Simulation summary

With HSE06, we obtain for Vac_Si–F_i in diamond cubic Si in Fd-3m, No. 227 (charge 0, spin 1/2, about Cs symmetry, nucleus: Si with 3 Si at 2.35 to 2.48 Å, 3.84 Å from the atom with the most spin, mean of 2 alike) (remark: the isotropic part lacks core polarization) a ²⁹Si principal hyperfine coupling constant (smallest in magnitude) of -28.2 MHz, a ²⁹Si hyperfine parameter A2 (principal values ordered by magnitude) of -29.3 MHz and a ²⁹Si A-tensor eigenvalue of greatest magnitude of -33.2 MHz.
With HSE06, we obtain for Al_Si–Al_Si in alpha-quartz SiO2 in P3221, No. 154 (charge -1, spin 1/2, about C1 symmetry, nucleus: Si with 4 O at 1.58 to 1.63 Å, 3.59 Å from the atom with the most spin) (remark: the isotropic part lacks core polarization) a ²⁹Si principal hyperfine coupling constant (smallest in magnitude) of 1.37 MHz, a ²⁹Si hyperfine parameter A2 (principal values ordered by magnitude) of 2.45 MHz and a ²⁹Si A-tensor eigenvalue of greatest magnitude of 2.62 MHz.
Calculations on Cr on Si's site in beta-Si3N4 in P63/m (charge +1, spin 1/2, about Cs symmetry, nucleus: Si with 4 N at 1.72 to 1.77 Å, 3.06 Å from the atom with the most spin) with HSE06 (remark: the isotropic part lacks core polarization) yield a ²⁹Si principal hyperfine coupling constant (smallest in magnitude) of -9.48 MHz, a ²⁹Si hyperfine parameter A2 (principal values ordered by magnitude) of -9.63 MHz and a ²⁹Si A-tensor eigenvalue of greatest magnitude of -13.7 MHz.
With HSE06, we obtain for Si_Hf–O_i in baddeleyite-type HfO2 (charge +1, spin 1/2, about C1 symmetry, nucleus: Si with 6 O at 1.72 to 1.88 Å, part of the defect, 1.83 Å from the atom with the most spin) (remark: the isotropic part lacks core polarization) a ²⁹Si principal hyperfine coupling constant (smallest in magnitude) of 15.8 MHz, a ²⁹Si hyperfine parameter A2 (principal values ordered by magnitude) of 17.0 MHz and a ²⁹Si A-tensor eigenvalue of greatest magnitude of 17.3 MHz.
With HSE06, we obtain for Ti_Si in 4H-SiC in P63mc, No. 186 (4H polytype, charge -1, spin 1/2, on the quasi-cubic site of Si, about C1 symmetry, nucleus: Si with 4 C at 1.83 to 1.90 Å, 3.13 Å from the atom with the most spin) (remark: not fully relaxed; sensitive to the k-mesh; rough, as it's sensitive to the k-mesh; the isotropic part lacks core polarization) a ²⁹Si principal hyperfine coupling constant (smallest in magnitude) of -30.6 MHz, a ²⁹Si hyperfine parameter A2 (principal values ordered by magnitude) of -31.1 MHz and a ²⁹Si A-tensor eigenvalue of greatest magnitude of -34.9 MHz.
With HSE06, we obtain for Si_Hf in HfSiO4 in I41/amd, No. 141 (charge +2, spin 1, about C1 symmetry, nucleus: Si with 4 O at 1.57 to 1.67 Å, 3.29 Å from the atom with the most spin) (remark: a lower, rearranged state exists; the isotropic part lacks core polarization) a ²⁹Si principal hyperfine coupling constant (smallest in magnitude) of 13.5 MHz, a ²⁹Si hyperfine parameter A2 (principal values ordered by magnitude) of 14.2 MHz and a ²⁹Si A-tensor eigenvalue of greatest magnitude of 15.0 MHz.